Task: estimate the GGA-PBEsol result for CdIn2SiO6 (P-6m2).
Answer: cell volume per atom 12.7 Å³/atom

Q: What does r²SCAN give for Sr3CaSi8 (#155)?
A: The cell volume per atom is 22.9 Å³/atom.